A C atom (in C3H8Si; bonded to 2 H and Si) of the adsorbed product of the step O-SiMe3* + H → O-SiMe2(CH2)* + H2 (earlier: SiMe3(NMe2) binds at O-H and loses NMe2 as HNMe2) on (101)-oriented α-cristobalite SiO2 with a single-silanol surface concentration of 4.9 × 10¹⁴ cm⁻² (coverage 0.61 per nm²) was studied in r2SCAN on r2SCAN+rVV10 geometries (remark: the product may have lower forms), where its ground-state Bader charge of C equals -0.84 e and its m_spin at the C site (ground state) equals 0.44 Bohr magnetons.